According to DFT (r2SCAN), CaNb4Fe8 (space group P6/mmm) has a V/N of 15 Å³ per atom. At the r2SCANh level, Li5Ni3O8 (space group R-3m) shows a V/N of 8 Å³ per atom. At the hybrid DFT (HSE06) level, Si3H(NH2)NCl7 (space group P1) shows a calculated Eg^dir of 6.51 eV. At the DFT (r2SCAN) level, MnNi2Be2 (space group P4mm) shows a maximum atomic magnetic moment μ_max of 3.60 Bohr magnetons, a magnetisation μ0M of 0.00 T and an unsigned degree of spin polarisation at EF of 0.0 %. According to r2SCAN+rVV10, AgBiSeI2 (space group Cmcm) has a heat of formation of -0.4 eV per atom. At the DFT (r2SCAN) level, CeScPt4 (space group F-43m) shows a heat of formation of -1.1 eV per atom. According to DFT-PBE, TiBe2H2 (space group P6/mmm) has a net magnetization of 0.0 Bohr magnetons per atom. At the DFT (r2SCAN) level, UPdGa5 (space group P4/mmm) shows a density of 8.95 g/cm³, an energy above the lowest-energy combination of other phases of -20 meV/atom, a cohesive energy Ec of 3.85 eV per atom and a N(EF) of 0.42 per eV per atom. According to DFT (r2SCAN), G-phase Nb6Fe16Si7 (space group Fm-3m) has a maximum atomic magnetic moment μ_max of 2.36 Bohr magnetons, a magnetisation μ0M of 0.00 T, an unsigned degree of spin polarisation at EF of 0.0 % and an E(lowest non-FM order) − E(FM) of -33 meV per magnetic atom. At the r2SCAN+U level, NiMn(BO3)F (space group Pna2_1) shows a V/N of 10 Å³ per atom. According to hybrid DFT (HSE06), double perovskite Sr2TiMoO6 (space group Fm-3m) has a net magnetization of 0.0 Bohr magnetons per atom. According to hybrid DFT (HSE06), ZrOS (space group R-3m) has a calculated band gap Eg of 3.2 eV.